First-principles data

At the OFR2 level, neutral interstitial Sb in LaPtSbO6 (space group No. 149) (54-atom supercell) shows a net spin magnetization integrated over the cell of 1 μB and a largest single-site spin moment (m_max) of 0.229 μB.